Simulation summary

When C6H14O4N4S in C2/c is calculated with r2SCAN+rVV10, the theoretical band gap E_g is 5.22 eV.
We ran r2SCAN+U on Sr₁₅Cu₈MgIr₈O₄₈ in P1, #1 and found that its theoretical band gap E_g is 0.61 eV.
We ran DFT-r2SCAN on Ti₅Zn₂Al in I4/mmm, #139 and found that its theoretical band gap E_g is 0.00 eV.
We ran DFT-HSE06 on ordered Ba₀.₈₇₅Ca₀.₁₂₅WN₃ in P1, #1 and found that its theoretical band gap E_g is 2.34 eV.
Experiment gives BaGa2GeS6 (trigonal, R3) a band gap of 3.23 eV. When BaGa₂GeS₆ in P3, #143 is calculated with DFT-r2SCAN, the theoretical band gap E_g is 2.57 eV.
We ran DFT-HSE06 on ZnBeS₂ in R3m, #160 and found that its theoretical band gap E_g is 3.90 eV.
When LuBi₁₇In₆O₃₆ in P1, #1 is calculated with r2SCANh, the theoretical band gap E_g is 3.31 eV.
We ran DD-r2SCANH with spin-orbit coupling on ordered Cd₀.₂Zn₀.₈Te in P3m1, #156 and found that its theoretical band gap E_g is 1.85 eV.